DFT results

## bcc niobium, niobium-vacancy-assisted migration of niobium-site tungsten, path: the lowest for long-range travel
GGA-PBEsol results
remark: this method makes the host too soft in shear; a rival form or path lies close; an unconfirmed saddle; this method missed its lab check
slope of the migration barrier with tensile biaxial strain in the (110) plane (minimum over orientations): -58 meV/%
slope of the migration barrier with tensile biaxial strain in the (110) plane (maximum over orientations): 60 meV/%
slope of the migration barrier with tensile strain under uniaxial stress along [100]: 1 meV/%